compound & space group & method & result \\
\hline
Li$_{5}$NAt$_{2}$ & Immm & r2SCAN shifted to the HSE06 gap & RI at 589 nm (along a) 2.18; refractive index at 589 nm for light polarized along b 2.21; index of refraction for c-polarized light (589 nm) 2.19 \\
C$_{10}$H$_{8}$CoN$_{14}$ & C2/c & r2SCAN+rVV10 shifted to the HSE06 gap & index of refraction at 589 nm for light polarized 12° from the c-axis 1.73; n (λ = 589 nm, E at 18° to a) 1.78; refractive index at 589 nm for light polarized along b 1.87 \\
RbLiMgBr4 & P21/m & r2SCAN+rVV10 shifted to the HSE06 gap & refractive index at 589 nm for light polarized along b 1.72; index of refraction at 589 nm for light polarized 18° from the c-axis 1.72; n (λ = 589 nm, E at 32° to a) 1.74 \\
Rb2FeSe2 & Ibam & r2SCAN+rVV10 shifted to the HSE06 gap & RI at 589 nm (along a) 2.01; refractive index at 589 nm for light polarized along b 2.01; index of refraction for c-polarized light (589 nm) 2.61 \\
Ga$_{4}$SiSe$_{7}$ & Pc & r2SCAN+rVV10 shifted to the HSE06 gap & n (λ = 589 nm, E at 6° to a) 2.81; refractive index at 589 nm for light polarized along b 2.82; n (λ = 589 nm, E nearly ⊥ ab) 2.96 \\
TlRuH$_{2}$F$_{8}$ & C2/m & r2SCAN+rVV10 shifted to the HSE06 gap & n (λ = 589 nm, E at 18° to a) 1.71; refractive index at 589 nm in a direction 15° from the b axis 1.72; index of refraction for c-polarized light (589 nm) 2.00 \\
C$_{6}$H$_{4}$O$_{4}$N$_{2}$·2H$_{2}$O & P$\bar{1}$ & r2SCAN+rVV10 shifted to the HSE06 gap & n (λ = 589 nm, E at 29° to a) 1.47; refractive index at 589 nm in a direction 36° from the b axis 1.84; index of refraction at 589 nm for light polarized 38° from the c-axis 1.97 \\
C$_{16}$H$_{16}$ClNO$_{2}$S & P$\bar{1}$ & r2SCAN+rVV10 shifted to the HSE06 gap & n (λ = 589 nm, E nearly ⊥ bc) 1.70; refractive index at 589 nm in a direction 24° from the b axis 1.81; index of refraction at 589 nm for light polarized 25° from the c-axis 2.11 \\
Ba10N5Cl4F & R-3m & r2SCAN+rVV10 shifted to the HSE06 gap & RI at 589 nm (polarization ⊥ c) 2.37; index of refraction for c-polarized light (589 nm) 2.35 \\
Na$_{2}$BaNpF$_{8}$ & I$\bar{4}$m2 & r2SCAN shifted to the HSE06 gap & RI at 589 nm (polarization ⊥ c) 1.49; index of refraction for c-polarized light (589 nm) 1.50 \\
CsCaPuBr$_{6}$ & P$\bar{3}$1c & r2SCAN+rVV10 shifted to the HSE06 gap & RI at 589 nm (polarization ⊥ c) 1.66; index of refraction for c-polarized light (589 nm) 1.65 \\
ordered Rb$_{0.5}$Na$_{0.5}$GaH$_{4}$ & R$\bar{3}$ & r2SCAN shifted to the HSE06 gap & RI at 589 nm (polarization ⊥ c) 1.66; index of refraction for c-polarized light (589 nm) 1.65 \\
K$_{2}$AgVCl$_{6}$ & I4/m & r2SCAN+U+rVV10 shifted to the HSE06 gap & RI at 589 nm (polarization ⊥ c) 1.99; index of refraction for c-polarized light (589 nm) 1.84 \\
NaNi(CO3)(SO4) & P21 & r2SCAN+U shifted to the HSE06 gap & refractive index at 589 nm for light polarized along b 1.57; n (λ = 589 nm, E at 9° to a) 1.86; n (λ = 589 nm, E nearly ⊥ ab) 2.50 \\
CoSbP & Pbca & r2SCAN shifted to the HSE06 gap & RI at 589 nm (along a) 5.31; refractive index at 589 nm for light polarized along b 5.29; index of refraction for c-polarized light (589 nm) 6.11 \\
K3Y2TiS6 & C2/m & r2SCAN shifted to the HSE06 gap & n (λ = 589 nm, E nearly ⊥ ab) 2.11; refractive index at 589 nm for light polarized along b 2.26; n (λ = 589 nm, E at 7° to a) 2.29 \\